Task: estimate the r²SCAN+rVV10 with HSE06 band edges + a polaron self-interaction correction result for ruthenium substituting for indium (Ru(In)) in cubic ordered In0.75Al0.25As (P-43m) (ordered alloy, under the most favorable growth conditions for the defect, Δμ_Ru = -0.63 eV and Δμ_In = -0.34 eV relative to the elemental phases) (remark: not checked against measurements).
Answer: charge-state 0 formation energy (EF at the VB maximum) 2.68 eV

Q: What does r²SCAN + defect scattering theory give for phosphorus in an interstitial position (P(i)) in hexagonal tantalum disilicide (TaSi2) (P6_222) (remark: not checked against measurements)?
A: The Tr(Δρ0)/(3c) (c → 0) is 60.2 μΩ cm per at.%, the residual resistivity increase per at.% of defects along [100], dilute limit is 73.0 μΩ cm per at.% and the specific residual resistivity along the c axis (dilute limit) is 34.7 μΩ cm per at.%.